Simulation summary

- FeNb2S6 (C2/m): r²SCAN+rVV10 vertical distance between the top and bottom atoms of a layer 3.61 Å, interlayer spacing in the crystal 5.95 Å, closest atomic contact between neighboring layers 3.38 Å
- SnS (Cmc2_1): HSE calculated monolayer bandgap E_g 2.21 eV
- SrCaF4 (R-3m), F(i) defect: r²SCAN with HSE06 band edges unpaired-electron count n_unp at a net charge of +1 0.00, unpaired-electron count n_unp at a net charge of 0 1, unpaired-electron count n_unp at a net charge of -1 0.00
- titanite-type CaGe2O5 (C2/c), V(Ca) defect: r²SCAN with HSE06 band edges (+/2+) defect level above the top of the valence band 0.18 eV, (+/2+) defect level below the bottom of the conduction band 4.45 eV, (2-/-) defect level above the top of the valence band 1.60 eV, (2-/-) defect level below the bottom of the conduction band 3.03 eV